Simulation summary

At the CCSD(T)//ωB97X-D3(BJ) level, the gas-phase dissociation tBuCHO → (CH3)3CCO + H (parent molecule: 2,2-dimethylpropanal) (remark: not checked against measurements) shows a bond dissociation energy at 0 K of 3.77 eV. According to LAK on r²SCAN geometries, an O atom (neighbours Ga at 1.92 Å (which has 4 O), Ga at 1.97 Å (4 O), In at 2.18 Å (5 O); 2.51 Å from the defect) at an O vacancy (charge +2; the missing O was bonded to 1 In and 2 Ga; nearest metals Ga at 2.3 Å, In at 2.3 Å, Ga at 2.8 Å, Ga at 3.2 Å and Ga at 3.2 Å) in amorphous In-Ga-Zn-O (In:Ga:Zn = 1:3:2) (remark: such values missed their lab check; a learned potential made the glass) has a ¹⁷O NMR quadrupolar coupling parameter C_Q of 5.93 MHz and an electric-field-gradient (EFG) asymmetry η of 0.58.